Calculated properties

DFT (r2SCAN) predicts that the neutral Sr vacancy (VSr) in Sr6BiAl(BO3)6 (space group R-3, no. 148) (μ_Sr at the Sr-rich limit) has a change in net magnetisation of 0.0 Bohr magnetons.